DFT results

Within HSE06, PdSnF$_{8}$ [P$\bar{1}$] is found to have a calculated E$_{gap}$ of 3.52 eV.
Within r2SCAN, quasi-harmonic to first order, Zn2As2O7 [C2/c] is found to have a mean linear thermal expansion coefficient at 300 K from r2SCAN of 5.7 ppm/K, a mean linear CTE (300–1000 K, r2SCAN) of 7.1 ppm/K, a mode-averaged Grüneisen parameter at 300 K calculated with the r²SCAN functional of 0.56 and a thermal pressure coefficient αK_T at 300 K calculated with r²SCAN of 1.40 MPa/K.